{"compound": "Cl-substituted 2H-MoS2 (P63/mmc, 2.08% of S replaced, N_Cl = 7.7×10²⁰ cm⁻³)", "system": "bulk layered crystal, periodic neutral dopants, undoped r2SCAN+rVV10 lattice, site symmetry m, no SOC", "method": "TASK on r²SCAN+rVV10 geometries", "remark": "not checked against measurements; another form is close in energy, and other methods may prefer it", "computed mean energy of the in-gap dopant band (majority spin, VBM = 0) [eV]": 0.74, "computed bottom of the majority-spin impurity band in the band gap, measured from the valence band maximum [eV]": 0.63, "computed in-gap IB maximum, E_max − E_v (majority spin) [eV]": 0.79, "filling fraction of the dopant-induced majority-spin band in the gap [%]": 100, "Cl character of the majority-spin in-gap impurity band [%]": 9, "fraction of the majority-spin in-gap impurity band localized on the nearest neighbors of Cl [%]": 63}
{"compound": "Zn2SnO4 (P4122), with 12.5% of Sn replaced by W (1.5 × 10^21 cm^-3)", "system": "neutral dopants in a periodic supercell, undoped r2SCAN lattice parameters, without SOC", "method": "TASK on r²SCAN geometries", "remark": "not checked against measurements", "computed mean energy of the in-gap dopant band (majority spin, VBM = 0) [eV]": 2.81, "computed bottom of the majority-spin impurity band in the band gap, measured from the valence band maximum [eV]": 2.68, "computed in-gap IB maximum, E_max − E_v (majority spin) [eV]": 2.94, "filling fraction of the dopant-induced majority-spin band in the gap [%]": 100, "W character of the majority-spin in-gap impurity band [%]": 73, "fraction of the majority-spin in-gap impurity band localized on the nearest neighbors of W [%]": 15}
{"compound": "InAlP2 (P-4m2) with Sn on 6.25% of the Al sites (6.8×10²⁰ cm⁻³)", "system": "ordered alloy, periodic array of neutral dopants, at the undoped r2SCAN lattice, no spin-orbit coupling", "method": "r2SCAN", "remark": "not checked against measurements; its carriers are neither clearly free nor bound", "computed mean energy of the in-gap dopant band (majority spin, VBM = 0) [eV]": 1.79, "computed bottom of the majority-spin impurity band in the band gap, measured from the valence band maximum [eV]": 1.62, "computed in-gap IB maximum, E_max − E_v (majority spin) [eV]": 1.88, "filling fraction of the dopant-induced majority-spin band in the gap [%]": 95, "Sn character of the majority-spin in-gap impurity band [%]": 29, "fraction of the majority-spin in-gap impurity band localized on the nearest neighbors of Sn [%]": 45}
{"compound": "O-doped AlP (F-43m, 3.8×10²⁰ cm⁻³, 1.56% of P sites substituted)", "system": "regular array of uncharged dopant atoms, r2SCAN-optimized cell of the undoped host, site point group 3m, spin-orbit effects omitted", "method": "TASK on r²SCAN geometries", "remark": "not checked against measurements", "computed mean energy of the in-gap dopant band (majority spin, VBM = 0) [eV]": 1.53, "computed bottom of the majority-spin impurity band in the band gap, measured from the valence band maximum [eV]": 1.40, "computed in-gap IB maximum, E_max − E_v (majority spin) [eV]": 1.57, "filling fraction of the dopant-induced majority-spin band in the gap [%]": 100, "O character of the majority-spin in-gap impurity band [%]": 13, "fraction of the majority-spin in-gap impurity band localized on the nearest neighbors of O [%]": 37}